First-principles data

Q: What does HISS give for Y2IrSi (Amm2)?
A: The mean atomic volume is 22 Å3/atom.

Task: estimate the PET-OMAD-S (machine-learned potential) result for BaHSCl (P6$_{3}$mc, No. 186).
Answer: mean atomic volume 25 Å3/atom

Task: estimate the DFT (PBEsol) result for ordered Hf$_{0.5}$Ti$_{0.5}$PdW (Imm2, No. 44) (+2.25% uniaxial strain parallel to [010]).
Answer: mean atomic volume 17 Å3/atom

Task: estimate the BEEF-vdW result for LiScCu4 (F-43m).
Answer: mean atomic volume 15 Å3/atom

Task: estimate the DFT (PBEsol) result for Sn$_{2}$Ge$_{7}$Si$_{3}$ (P3m1, No. 156).
Answer: mean atomic volume 24 Å3/atom

Q: What does mBEEF give for IrCr$_{7}$ (I4/mmm, No. 139) (remark: doubtful)?
A: The mean atomic volume is 13 Å3/atom.

Task: estimate the MACE-MPA-0 (machine-learned potential) result for TeSe$_{3}$O$_{12}$ (P2, No. 3).
Answer: mean atomic volume 12 Å3/atom

Task: estimate the BLYP result for ordered Sr$_{0.5}$Ca$_{0.5}$La$_{2}$InN (I4/mmm, No. 139).
Answer: mean atomic volume 28 Å3/atom

Task: estimate the SCAN result for ordered Cs$_{0.25}$Rb$_{0.25}$K$_{0.5}$O (C2, No. 5).
Answer: mean atomic volume 21 Å3/atom

Task: estimate the HSE06 hybrid DFT result for Ag$_{5}$Cr (Cmmm, No. 65).
Answer: mean atomic volume 18 Å3/atom

Task: estimate the rVV10 result for AlSiS$_{3}$ (C2/m, No. 12).
Answer: mean atomic volume 21 Å3/atom

Task: estimate the N12 result for Al$_{3}$RuHf$_{2}$ (R$\bar{3}$m, No. 166).
Answer: mean atomic volume 16 Å3/atom